Sr<sub>2</sub>Ge (Fm-3m, #225), (331) slab / DFT (r2SCAN) / surface energy: 0.57 J/m²
HoScHg (Pnma), (210) surface / DFT-PBEsol / surface energy: 1.28 J/m²
SnSe (P2<sub>1</sub>/m, #11), (100) slab / DFT (r2SCAN) / surface energy: 0.07 J/m²
ordered In<sub>0.8</sub>Ga<sub>0.2</sub>N (Cmc2<sub>1</sub>, #36), (530) slab / r2SCAN+rVV10 / surface energy: 1.77 J/m²
(BF3)(CF4)2(SeF4) (P1), (10-1) surface / r2SCAN+D4 / surface energy: 0.07 J/m²
LaBN<sub>2</sub> (Cmc2<sub>1</sub>, #36), (111) slab / r2SCAN+rVV10 / surface energy: 1.28 J/m²
ZnSn<sub>3</sub>O<sub>4</sub> (Fm-3m, #225), (111) slab / DFT (r2SCAN) / surface energy: 0.28 J/m²
CeHf7O16 (P1), (100) surface / DFT (r2SCAN) / surface energy: 1.32 J/m²
MnNi<sub>4</sub>Ga<sub>2</sub>Al (R-3m, #166), (01-15) slab / DFT (r2SCAN) / surface energy: 1.73 J/m²
Bi<sub>4</sub>Nb<sub>20</sub>O<sub>13</sub> (P4/mmm, #123), (001) slab / DFT (r2SCAN) / surface energy: 0.52 J/m²
Zr<sub>3</sub>W<sub>4</sub>N<sub>12</sub> (P4/nbm, #125), (211) slab / DFT (r2SCAN) (remark: may be polar) / surface energy: 1.29 J/m²
ScMn4Co8Ga3 (Pm-3m), (210) surface / DFT (r2SCAN) / surface energy: 2.00 J/m²
TlAgS (Pbca, #61), (010) slab / DFT (r2SCAN) / surface energy: 0.28 J/m²
RuAs (P6<sub>3</sub>/mmc, #194), (20-23) slab / DFT (r2SCAN) (remark: perhaps lowered by a distortion) / surface energy: 0.88 J/m²
TeSe<sub>2</sub>O<sub>6</sub> (Pa-3, #205), (100) slab / r2SCAN+rVV10 (remark: perhaps lowered by a distortion) / surface energy: 0.14 J/m²
HfTa<sub>2</sub>O<sub>6</sub> (P4<sub>2</sub>/mnm, #136), (110) slab / DFT (r2SCAN) / surface energy: 1.03 J/m²